Calculated properties

Compound & Case & Method & Remark & Result \\
\hline
otherwise clean Si(001)-2×1 at ε∥ = +3.0% & reaction GeH3* → GeH2* + H* (decomposition of an adsorbed fragment; the group's H moves to a surface Si atom that is two bonds from its site, and its Ge atom bonds to a surface Si atom that is bonded to its site) at the two atoms of one dimer (Si-GeH3 and Si-H), slab model with a 2.51 nm² lateral cell & r²SCAN+rVV10 & a bare dimer is flat rather than buckled in some state; on this stretched face a flat dimer may be lower & ZPE contribution to the activation energy -0.03 eV \\
Ru (0001), bare & reaction [S]* + Ru(EtCp)2 → EtCp* + [S]Ru(EtCp) (Ru(EtCp)2 = bis(ethylcyclopentadienyl)ruthenium) at a full inhibitor layer of benzenethiol (bound by PhSH → C6H5* + S* + ½ H2; 1.9 per nm²), 1.57 nm² of surface per supercell & r²SCAN+rVV10 & not checked against measurements; from a constrained structure, not a true saddle & E$_{TS}$ relative to the separated reactants 1.93 eV; reaction barrier from the adsorbed state 2.84 eV \\